Relaxed structures from a DFT study of interstitial O near the interface of amorphous ZrO2 on amorphous Al2O3

They can include metastable forms and reference structures, such as a clean host or a free molecule. Learned potentials proposed many of the starting structures, and made any amorphous part.

A periodic cell (Al52O159Zr40), relaxed in r2SCAN:
251
Lattice="11 0 0 0 11 0 0 0 23.5601" pbc="T T T"
O 0.705 4.507 0.137
Al 3.279 7.13 0.065
Zr 0.02 6.552 0.156
Zr 4.612 2.26 0.424
Zr 1.104 9.453 0.385
O 9.607 3.088 0.516
O 3.72 5.398 0.528
O 7.096 7.245 0.535
O 2.302 0.14 0.582
Zr 8.118 1.792 0.842
Zr 4.47 9.983 1.032
O 10.1 8.272 1.058
Zr 8.045 8.91 1.078
O 1.682 7.53 1.242
O 4.376 7.762 1.397
O 8.595 10.936 1.434
O 7.431 4.953 1.602
O 0.842 1.928 1.669
O 6.305 9.815 1.75
Zr 5.328 5.777 1.874
O 4.334 1.07 1.991
O 4.986 3.662 2.003
O 10.219 5.85 2.111
Zr 10.992 3.796 2.162
O 0.777 9.752 2.409
O 6.947 1.604 2.598
O 3.341 9.86 2.704
Zr 2.068 0.575 2.775
O 1.603 4.291 3.081
Zr 10.621 7.996 3.075
O 8.479 8.911 3.126
Zr 2.933 7.905 3.201
O 3.901 6.117 3.344
Zr 8.251 5.29 3.421
O 6.616 6.652 3.387
Zr 7.38 10.756 3.452
Zr 5.153 2.373 3.587
O 9.475 3.556 3.573
O 1.232 7.002 3.879
O 3.252 1.609 4.105
O 9.04 0.672 4.229
O 6.922 3.878 4.244
O 9.354 6.904 4.403
O 6.034 9.511 4.446
O 0.964 0.69 4.487
Zr 2.632 4.995 4.617
O 4.38 3.902 4.69
Zr 7.429 7.9 4.881
Zr 8.343 2.457 5.031
O 10.886 8.906 4.982
O 6.459 1.387 5.124
O 3.366 8.345 5.112
Zr 10.381 10.777 5.549
O 1.799 3.374 5.659
O 7.483 5.924 5.736
O 8.448 9.582 5.677
Zr 2.314 1.372 5.987
Zr 5.764 4.732 6.014
Zr 10.833 7.118 6.11
Zr 4.724 9.373 6.103
O 4.125 0.338 6.164
O 1.539 5.899 6.177
O 10.023 1.915 6.295
O 10.133 5.136 6.306
O 4.111 5.903 6.405
O 7.703 3.377 6.74
O 6.454 8.237 6.653
O 1.261 10.831 6.804
O 4.816 3.204 7.184
Zr 0.683 4.076 7.212
Zr 5.717 1.338 7.316
O 1.028 8.05 7.503
O 7.75 0.724 7.592
Zr 8.444 5.184 7.564
Zr 7.766 9.611 7.599
O 9.877 10.39 7.591
Zr 2.823 6.85 7.686
O 9.32 7.302 7.672
O 1.52 2.291 7.931
O 3.69 8.703 7.929
O 5.772 10.303 7.851
O 6.378 5.205 8.018
Zr 9.463 1.59 8.261
O 9.968 3.686 8.427
Zr 0.685 9.852 8.476
O 1.453 5.416 8.558
O 3.877 0.917 8.681
O 6.116 2.21 9.142
Zr 5.078 4.079 9.08
O 3.989 5.947 9.35
Zr 4.257 10.032 9.461
O 10.83 0.675 9.567
O 8.622 5.552 9.586
O 8.329 9.214 9.56
Zr 2.326 1.752 9.748
O 2.147 10.412 9.823
O 3.184 3.614 9.875
Zr 9.496 7.411 9.919
O 5.713 8.348 9.968
O 8.793 2.217 10.124
O 0.044 8.716 10.112
O 2.288 7.417 10.279
Zr 2.034 5.319 10.501
O 5.903 10.771 10.518
O 0.754 3.699 10.617
Zr 9.616 4.033 10.63
O 5.809 3.789 10.964
Zr 4.353 7.222 10.98
Zr 6.036 1.673 11.087
O 10.729 6.064 11.082
Zr 7.075 9.26 11.171
O 3.98 1.451 11.337
O 3.7 9.149 11.418
Zr 10.041 0.807 11.486
O 8.482 7.709 11.625
Zr 1.583 9.017 11.582
O 1.422 1.444 11.66
O 6.032 6.039 11.66
O 7.974 0.611 11.952
O 8.364 4.435 12.235
O 3.221 5.921 12.206
O 10.225 2.64 12.267
Al 0.935 3.109 12.325
O 10.937 10.161 12.333
Al 6.602 4.397 12.38
O 6.077 7.286 12.449
Al 2.896 1.244 12.774
Al 10.869 6.283 12.859
O 6.448 2.459 13.036
O 1.183 7.496 13.018
O 0.729 4.747 13.162
Al 7.759 7.447 13.301
O 7.308 9.237 13.265
O 2.156 10.53 13.361
O 2.306 2.888 13.482
Al 8.112 1.478 13.581
O 9.252 6.366 13.742
O 4.315 0.704 13.819
Al 2.823 6.654 13.815
O 9.763 0.757 13.905
O 6.73 4.854 14.089
Al 0.344 10.749 14.065
Al 8.512 4.666 14.203
O 3.572 8.268 14.166
Al 5.602 1.689 14.441
Al 3.61 10.079 14.407
O 8.69 2.92 14.509
O 7.007 0.631 14.737
O 4.452 5.985 14.663
Al 1.578 4.093 14.786
Al 6.943 9.858 14.874
O 6.892 7.398 14.991
O 0.858 1.259 15.062
Al 10.248 2.183 15.111
O 1.997 5.844 15.218
Al 4.983 7.656 15.178
Al 5.492 4.778 15.338
O 5.257 9.57 15.391
O 10.866 9.713 15.417
O 10.874 3.897 15.475
O 5.246 2.996 15.571
O 8.262 9.304 15.917
O 3.067 10.813 15.931
O 8.492 5.264 16.019
O 2.416 3.211 16.139
Al 2.21 1.363 16.2
Al 8.249 7.452 16.203
O 10.012 7.163 16.433
O 9.683 1.309 16.547
Al 10.274 5.235 16.62
Al 9.396 10.513 16.583
Al 0.108 8.525 16.695
O 4.399 7.477 16.849
Al 2.267 6.275 16.964
O 5.914 4.993 17.096
Al 4.382 10.355 17.147
O 5.281 0.832 17.29
Al 5.524 2.498 17.314
O 1.672 7.953 17.327
Al 7.691 4.712 17.541
O 0.744 5.537 17.535
O 7.268 2.912 17.556
O 7.396 7.24 17.749
Al 8.54 1.733 17.788
O 10.405 9.757 17.838
O 8.074 0.052 17.863
O 2.486 1.57 17.915
Al 2.552 3.412 17.937
O 3.224 5.219 18.027
Al 5.65 7.71 18.035
O 9.618 4.409 18.136
O 5.605 9.449 18.199
O 3.021 10.104 18.379
O 4.416 3.211 18.578
Al 4.919 5.043 18.636
Al 2.177 8.687 18.867
Al 6.973 10.265 18.943
O 1.19 3.573 19.127
Al 0.175 5.071 19.216
O 7.646 5.159 19.283
Al 2.692 0.535 19.432
O 9.143 2.116 19.366
O 5.323 6.642 19.377
Al 8.034 6.989 19.505
Al 10.719 10.408 19.455
O 0.872 0.668 19.744
O 9.761 6.891 19.686
Al 8.836 3.889 19.817
O 7.698 8.874 19.754
O 0.725 9.018 19.848
O 1.158 6.272 20.138
O 3.078 7.942 20.157
O 6.706 0.467 20.287
Al 1.008 2.341 20.391
O 5.356 4.468 20.442
O 2.762 2.025 20.457
Al 3.99 3.24 20.559
Al 0.048 7.581 20.605
O 9.463 10.825 20.593
Al 8.269 1.321 20.745
O 10.294 4.278 20.754
O 3.748 10.657 20.754
Al 2.71 6.327 20.996
O 7.864 3.094 21.111
Al 5.714 6.103 21.193
O 7.266 6.971 21.209
O 2.985 4.538 21.327
Al 5.268 0.315 21.446
Al 7.239 8.705 21.448
Al 3.957 8.906 21.388
O 5.069 2.25 21.586
O 5.656 9.386 21.714
Al 6.376 3.482 21.869
O 4.315 6.965 21.945
O 0.426 2.407 22.092
O 0.069 8.085 22.311
Al 9.506 10.643 22.344
O 8.428 1.015 22.511
Al 10.325 3.85 22.557
O 6.348 5.087 22.621
O 1.932 6.347 22.634
O 8.402 9.298 22.618
O 9.387 5.498 22.95
O 3.093 8.932 23.033
Al 2.465 4.543 23.094
O 0.04 10.965 23.097
O 5.075 0.37 23.222
O 2.731 2.77 23.422
Al 1.243 1.522 23.494
O 6.564 2.709 23.52
Al 7.727 5.7 23.544

A periodic cell (Al52O159Zr40), relaxed in r2SCAN:
251
Lattice="11 0 0 0 11 0 0 0 23.5601" pbc="T T T"
O 0.699 4.504 0.14
Al 3.285 7.125 0.069
Zr 0.016 6.551 0.165
Zr 4.623 2.26 0.424
Zr 1.102 9.454 0.379
O 9.597 3.095 0.521
O 3.727 5.4 0.539
O 2.301 0.141 0.572
O 7.062 7.217 0.557
Zr 8.119 1.782 0.824
O 10.075 8.283 1.045
Zr 8.012 8.903 1.045
Zr 4.466 9.979 1.035
O 1.653 7.535 1.274
O 4.362 7.766 1.41
O 8.58 10.923 1.419
O 7.428 4.954 1.61
O 0.841 1.936 1.661
O 6.295 9.807 1.758
Zr 5.339 5.795 1.884
O 4.322 1.075 1.993
O 4.993 3.67 2.007
O 10.206 5.86 2.116
Zr 10.988 3.799 2.162
O 0.761 9.783 2.398
O 6.941 1.604 2.59
O 3.326 9.865 2.705
Zr 2.08 0.594 2.759
O 1.602 4.321 3.072
Zr 10.608 8.04 3.055
O 8.476 8.917 3.108
Zr 2.933 7.925 3.235
Zr 8.266 5.321 3.413
O 3.906 6.145 3.37
O 6.619 6.682 3.391
Zr 7.403 10.763 3.45
Zr 5.17 2.388 3.592
O 9.475 3.587 3.576
O 1.216 7.041 3.932
O 3.28 1.608 4.112
O 9.057 0.732 4.186
O 6.92 3.912 4.232
O 9.361 6.942 4.401
O 0.968 0.749 4.458
O 6.026 9.548 4.452
Zr 2.632 5.007 4.615
O 4.379 3.919 4.707
Zr 7.431 7.935 4.875
Zr 8.327 2.49 5.028
O 10.873 8.959 4.961
O 6.468 1.425 5.147
O 3.394 8.401 5.138
Zr 10.392 10.837 5.505
O 1.779 3.407 5.643
O 8.434 9.679 5.627
O 7.486 5.969 5.725
Zr 2.329 1.421 5.967
Zr 5.776 4.767 6.01
Zr 10.882 7.14 6.055
Zr 4.742 9.441 6.137
O 1.575 5.919 6.195
O 4.142 0.415 6.264
O 10.014 1.959 6.28
O 10.163 5.165 6.291
O 4.129 5.93 6.479
O 7.681 3.441 6.729
O 6.478 8.308 6.662
O 1.292 10.867 6.76
O 4.82 3.257 7.212
Zr 0.71 4.128 7.223
Zr 5.731 1.421 7.429
Zr 8.459 5.232 7.539
O 1.068 8.095 7.45
O 9.347 7.321 7.639
Zr 7.792 9.701 7.565
O 9.908 10.462 7.558
O 7.762 0.811 7.65
Zr 2.834 6.912 7.733
O 1.558 2.332 7.906
O 5.804 10.362 7.92
O 6.39 5.282 8.003
O 3.739 8.752 7.978
Zr 9.526 1.622 8.255
O 9.974 3.735 8.431
Zr 0.726 9.891 8.426
O 1.507 5.446 8.579
O 3.95 1.002 8.836
Zr 5.066 4.204 9.065
O 6.146 2.41 9.246
O 10.98 0.749 9.511
O 4.079 6.058 9.463
O 8.394 9.294 9.476
Zr 4.313 10.07 9.534
O 8.569 5.587 9.57
Zr 2.244 1.805 9.769
O 3.174 3.673 9.832
O 2.172 10.429 9.822
Zr 9.458 7.451 9.867
O 0.029 8.746 10.024
O 8.911 2.177 10.147
O 2.244 7.437 10.219
O 5.806 8.516 10.173
Zr 2.055 5.372 10.541
O 0.778 3.706 10.612
Zr 9.569 4.059 10.625
O 5.865 10.97 10.654
O 5.567 4.031 11.116
O 10.648 6.071 11.057
Zr 4.494 7.281 11.078
Zr 5.671 1.888 11.163
Zr 7.309 9.628 11.179
O 3.739 1.567 11.416
O 3.673 9.133 11.439
Zr 10.196 0.881 11.472
Zr 1.553 9.021 11.484
O 8.446 7.82 11.564
O 1.305 1.441 11.72
O 8.238 0.349 11.968
O 8.207 4.453 12.178
O 3.2 6.117 12.238
O 10.189 2.775 12.295
O 6.141 6.533 12.258
O 10.966 10.141 12.283
Al 0.901 3.189 12.354
Al 6.473 4.792 12.363
Al 10.739 6.29 12.828
Al 2.765 1.194 12.876
O 6.517 2.104 13.003
O 0.994 7.571 12.998
O 0.865 4.887 13.082
Al 7.563 7.326 13.09
O 7.006 9.08 13.142
O 2.139 10.472 13.416
O 2.206 2.819 13.524
Al 8.171 1.339 13.566
O 9.108 6.305 13.679
Al 2.459 6.781 13.727
O 4.305 0.603 13.757
O 9.89 0.777 13.856
O 6.607 4.578 14.127
Al 0.357 10.676 14.07
Al 8.4 4.536 14.168
O 3.526 8.173 14.164
O 3.879 4.535 14.254
Al 5.68 1.423 14.426
Al 3.626 10.023 14.429
O 8.696 2.821 14.511
O 7.103 0.396 14.732
Al 1.818 4.143 14.779
Al 6.917 9.621 14.825
O 6.783 7.328 14.89
O 4.391 5.768 14.997
O 0.912 1.157 15.122
Al 10.323 2.154 15.098
O 1.931 5.96 15.236
Al 4.925 7.585 15.167
O 10.974 3.873 15.384
Al 5.38 4.339 15.372
O 5.224 9.468 15.374
O 10.845 9.622 15.39
O 5.326 2.559 15.725
O 8.272 9.138 15.845
O 8.474 5.19 15.964
O 3.201 10.856 15.968
Al 8.238 7.262 16.071
Al 2.237 1.349 16.243
O 2.452 3.182 16.191
O 10.02 7.053 16.369
O 9.714 1.225 16.505
Al 9.35 10.414 16.549
Al 10.333 5.165 16.563
Al 0.077 8.436 16.684
O 4.316 7.327 16.817
Al 2.339 6.274 16.983
O 5.881 4.767 17.093
Al 4.331 10.31 17.275
O 1.65 7.922 17.352
Al 5.597 2.306 17.499
Al 7.682 4.649 17.514
O 0.784 5.49 17.528
O 7.323 2.817 17.638
O 7.359 7.095 17.639
O 5.417 0.62 17.79
Al 8.624 1.658 17.783
O 10.376 9.678 17.816
O 8.068 10.994 17.806
O 2.531 1.531 17.955
Al 2.559 3.38 17.976
Al 5.622 7.561 17.97
O 9.63 4.359 18.089
O 3.234 5.15 18.071
O 5.512 9.267 18.148
O 2.941 10.071 18.412
O 4.421 3.114 18.648
Al 4.934 4.927 18.656
Al 6.783 10.331 18.804
Al 2.118 8.646 18.898
O 1.175 3.525 19.134
Al 0.177 5.032 19.19
O 7.647 5.115 19.254
O 5.318 6.551 19.345
O 9.218 2.043 19.372
Al 7.995 6.98 19.436
Al 10.679 10.36 19.428
Al 2.661 0.503 19.48
O 9.72 6.902 19.648
O 7.585 8.882 19.62
O 0.834 0.629 19.732
Al 8.83 3.833 19.779
O 0.684 8.987 19.872
O 1.121 6.242 20.153
O 3.06 7.908 20.16
O 6.698 0.42 20.301
Al 0.95 2.299 20.393
O 2.707 1.987 20.517
O 5.337 4.425 20.473
Al 3.95 3.196 20.601
Al 10.996 7.545 20.607
O 9.438 10.754 20.587
Al 8.266 1.261 20.723
O 10.267 4.253 20.739
O 3.74 10.628 20.76
O 7.824 3.028 21.037
Al 2.688 6.302 20.999
Al 5.721 6.087 21.178
O 7.25 6.994 21.153
O 2.962 4.521 21.343
Al 7.225 8.741 21.336
Al 3.954 8.872 21.387
Al 5.265 0.284 21.457
O 5.048 2.218 21.609
O 5.641 9.37 21.723
Al 6.37 3.461 21.838
O 4.316 6.946 21.939
O 0.402 2.397 22.102
O 0.045 8.06 22.312
Al 9.499 10.608 22.337
O 8.451 1.006 22.499
Al 10.318 3.849 22.552
O 6.386 5.074 22.587
O 8.361 9.28 22.585
O 1.933 6.348 22.651
O 9.386 5.497 22.948
O 3.086 8.918 23.037
Al 2.463 4.542 23.112
O 0.035 10.946 23.085
O 5.088 0.359 23.237
O 2.734 2.77 23.437
Al 1.245 1.525 23.487
O 6.572 2.708 23.505
Al 7.728 5.688 23.547

A periodic cell (Al52O159Zr40), relaxed in r2SCAN:
251
Lattice="11 0 0 0 11 0 0 0 23.5601" pbc="T T T"
O 0.682 4.511 0.145
Al 3.261 7.134 0.078
Zr 10.997 6.556 0.173
Zr 4.605 2.286 0.43
Zr 1.08 9.463 0.375
O 9.584 3.099 0.531
O 3.711 5.408 0.539
O 2.287 0.147 0.564
O 7.041 7.224 0.558
Zr 8.099 1.793 0.819
Zr 4.455 9.993 1.026
O 10.054 8.284 1.051
Zr 7.998 8.907 1.053
O 1.63 7.547 1.281
O 4.351 7.775 1.407
O 8.568 10.929 1.405
O 7.425 4.964 1.605
O 0.832 1.938 1.663
O 6.279 9.814 1.762
Zr 5.347 5.806 1.87
O 4.305 1.088 1.986
O 4.989 3.679 2.01
O 10.201 5.858 2.117
Zr 10.987 3.797 2.163
O 0.745 9.806 2.389
O 6.935 1.606 2.58
O 3.319 9.868 2.701
Zr 2.075 0.594 2.759
Zr 10.627 8.048 3.049
O 1.616 4.314 3.053
O 8.472 8.932 3.112
Zr 2.957 7.931 3.252
Zr 8.276 5.332 3.412
O 3.925 6.148 3.365
O 6.627 6.691 3.386
Zr 7.405 10.774 3.449
Zr 5.178 2.377 3.59
O 9.484 3.592 3.581
O 1.238 7.052 3.921
O 3.316 1.552 4.135
O 9.061 0.723 4.19
O 6.935 3.906 4.222
O 0.966 0.757 4.446
O 9.385 6.956 4.392
O 6.043 9.568 4.468
Zr 2.659 4.988 4.59
O 4.394 3.899 4.698
Zr 7.453 7.942 4.877
Zr 8.353 2.488 5.026
O 10.904 8.957 4.952
O 6.482 1.425 5.143
O 3.425 8.415 5.159
Zr 10.41 10.824 5.51
O 1.803 3.389 5.627
O 8.473 9.658 5.646
O 7.535 5.963 5.686
Zr 2.336 1.405 5.968
Zr 5.818 4.765 5.973
Zr 10.917 7.138 6.045
O 1.607 5.907 6.151
Zr 4.775 9.465 6.161
O 10.048 1.957 6.271
O 10.199 5.157 6.277
O 4.144 0.435 6.377
O 4.166 5.936 6.4
O 7.713 3.443 6.721
O 6.503 8.312 6.667
O 1.297 10.843 6.732
O 4.888 3.288 7.204
Zr 0.743 4.115 7.202
O 1.108 8.088 7.439
Zr 5.797 1.459 7.458
Zr 8.501 5.231 7.526
O 7.812 0.805 7.639
O 9.389 7.31 7.632
Zr 7.834 9.69 7.581
O 9.945 10.451 7.576
Zr 2.894 6.906 7.652
O 1.612 2.301 7.907
O 6.437 5.345 7.949
O 5.857 10.371 7.945
O 3.781 8.745 7.979
Zr 9.581 1.606 8.249
O 10.032 3.722 8.427
Zr 0.788 9.884 8.437
O 1.506 5.476 8.526
O 4.18 1.104 9.02
Zr 5.131 4.277 9.038
O 6.287 2.505 9.219
O 4.055 6.072 9.359
O 0.018 0.731 9.525
O 8.419 9.25 9.497
Zr 4.365 10.097 9.532
O 8.621 5.566 9.559
O 3.247 3.654 9.731
O 2.262 10.541 9.692
Zr 2.249 1.794 9.809
Zr 9.549 7.419 9.859
O 0.104 8.735 10.05
O 8.952 2.161 10.119
O 5.79 8.491 10.212
O 2.296 7.429 10.329
Zr 2.112 5.291 10.458
O 0.883 3.605 10.619
Zr 9.604 4.027 10.615
O 5.879 10.93 10.778
Zr 5.584 1.884 11.023
O 10.745 5.98 11.035
Zr 4.334 7.355 11.044
O 5.573 4.092 11.091
Zr 7.342 9.56 11.208
O 3.615 9.237 11.421
Zr 10.197 0.829 11.463
O 3.676 1.645 11.476
O 8.576 7.753 11.555
Zr 1.536 8.949 11.634
O 1.29 1.37 11.785
O 8.245 0.348 11.924
O 3.209 5.853 12.145
O 8.25 4.46 12.163
O 10.191 2.723 12.261
O 6.395 6.529 12.303
O 10.93 10.079 12.329
Al 0.914 3.117 12.371
Al 6.526 4.655 12.392
Al 10.849 6.205 12.818
Al 2.75 1.17 12.934
O 6.46 2.151 12.89
O 5.317 7.372 12.901
O 1.124 7.432 12.984
O 0.76 4.735 13.184
Al 7.852 7.341 13.186
O 7.4 9.096 13.203
Al 8.135 1.349 13.494
O 2.111 10.442 13.46
O 2.219 2.826 13.581
O 9.258 6.235 13.698
O 4.264 0.604 13.796
Al 2.754 6.509 13.784
O 9.846 0.746 13.867
O 6.651 4.543 14.142
Al 0.323 10.657 14.09
Al 8.453 4.539 14.212
O 3.405 8.127 14.187
Al 5.629 1.515 14.354
Al 3.634 9.944 14.435
O 8.675 2.803 14.461
O 4.367 5.714 14.615
O 7.042 0.474 14.683
Al 1.551 4.046 14.846
Al 6.951 9.694 14.792
O 6.956 7.228 14.877
Al 4.992 7.459 14.936
O 0.872 1.148 15.142
Al 10.245 2.099 15.109
O 5.273 9.357 15.132
O 1.943 5.791 15.234
Al 5.382 4.529 15.356
O 10.803 9.619 15.415
O 10.857 3.807 15.492
O 5.233 2.705 15.631
O 8.217 9.196 15.919
O 8.487 5.151 16
O 3.197 10.809 15.978
Al 8.226 7.343 16.142
Al 2.225 1.321 16.237
O 2.423 3.164 16.178
O 9.985 7.078 16.418
O 9.661 1.221 16.531
Al 10.281 5.182 16.618
Al 9.327 10.425 16.596
O 4.338 7.26 16.676
Al 0.07 8.447 16.701
Al 2.352 6.27 16.942
O 5.853 4.838 17.081
O 1.648 7.918 17.346
Al 5.542 2.369 17.413
Al 4.237 10.389 17.363
Al 7.643 4.671 17.52
O 0.77 5.506 17.518
O 7.275 2.846 17.577
O 5.376 0.682 17.736
O 7.321 7.121 17.659
O 8.031 0.008 17.843
Al 8.554 1.673 17.788
O 10.369 9.691 17.841
Al 5.557 7.575 17.885
O 2.531 1.519 17.952
Al 2.554 3.379 17.962
O 3.208 5.162 18.067
O 5.452 9.296 18.087
O 9.629 4.401 18.156
O 2.863 10.084 18.459
O 4.402 3.144 18.621
Al 4.904 4.966 18.654
Al 6.736 10.334 18.804
Al 2.066 8.633 18.913
O 1.174 3.527 19.119
Al 0.183 5.023 19.181
O 7.602 5.124 19.259
O 5.285 6.598 19.316
O 9.15 2.074 19.365
Al 7.922 7.007 19.446
Al 2.605 0.523 19.515
Al 10.651 10.379 19.45
O 7.506 8.903 19.631
O 0.789 0.666 19.749
O 9.64 6.961 19.688
Al 8.812 3.866 19.799
O 0.648 9.001 19.897
O 1.073 6.263 20.154
O 3.024 7.918 20.17
O 6.647 0.441 20.294
Al 0.917 2.339 20.409
O 2.677 2.013 20.523
O 5.295 4.458 20.463
Al 3.921 3.222 20.596
Al 10.941 7.561 20.623
O 9.396 10.774 20.59
Al 8.22 1.28 20.72
O 10.277 4.234 20.748
O 3.707 10.648 20.773
Al 2.645 6.318 21.006
O 7.805 3.059 21.056
Al 5.676 6.111 21.176
O 7.201 7.012 21.165
O 2.922 4.537 21.34
Al 7.182 8.759 21.352
Al 3.919 8.884 21.396
Al 5.232 0.308 21.464
O 5.02 2.248 21.607
O 5.601 9.39 21.745
Al 6.343 3.483 21.844
O 4.28 6.962 21.941
O 0.385 2.402 22.121
O 0.023 8.07 22.327
Al 9.465 10.625 22.342
O 8.411 1.019 22.494
Al 10.303 3.852 22.566
O 6.348 5.094 22.591
O 8.333 9.29 22.588
O 1.907 6.357 22.66
O 9.367 5.5 22.942
O 3.059 8.926 23.043
Al 2.444 4.553 23.117
O 0.008 10.952 23.082
O 5.076 0.387 23.241
O 2.716 2.783 23.438
Al 1.233 1.53 23.492
O 6.554 2.729 23.505
Al 7.708 5.698 23.538
